DFT results

At the ωB97M-V//r2SCAN+rVV10 level, N2H4 adsorbate on a hydroxylated monoclinic HfO2(-111) surface with terminal and bridging OH coverages of 2.3 and 2.3 per nm², respectively (associative (non-dissociative) adsorption at 0.76 nm⁻²) (remark: not checked against measurements) shows an adsorption energy (negative if bound) of -1.75 eV.

At the RPBE//r2SCAN+rVV10 level, the reaction SiH4(g) → SiH3* + H* (dissociative adsorption) at the two atoms of one dimer (bare Ge and bare Ge) on clean Ge0.875Sn0.125(001)-(2×1) surface, pseudomorphically strained to Ge (−1.9% strain) (periodic surface cell, 2.56 nm²) (remark: r2SCAN+rVV10 missed its lab check on barriers; one random arrangement of the alloy) shows an activation barrier (from the adsorbed state) of 0.61 eV, a transition-state energy (relative to the separated reactants) of 0.80 eV, a reverse barrier of 1.59 eV and an overall barrier (largest rise from any state to a later one) of 0.80 eV.

At the scalar-relativistic Hartree-Fock level, an isolated neutral H–K atom pair (ΔE = E_pair − ΣE_atom, lowest electronic state identified) (remark: not checked against measurements) shows an interaction energy (0.25 Å apart) of 337.1 eV, an interaction energy (0.3 Å apart) of 240.8 eV, an interaction energy (0.35 Å apart) of 176.1 eV, an interaction energy (0.4 Å apart) of 130.4 eV, an interaction energy (0.45 Å apart) of 97.62 eV and an interaction energy (0.5 Å apart) of 73.89 eV.

According to r2SCAN, an extra Bi atom in hydrogenated amorphous silicon carbonitride (SiCN:H) with 39% H (charge +2, Fermi level at mid-gap, mean over cells' lowest sites) (remark: not checked against measurements; the glass is a bond-switching model; the glass settled further in some cells) has a solution energy (against bulk Bi) of 4.54 eV and a solution energy (against a free Bi atom) of 2.26 eV.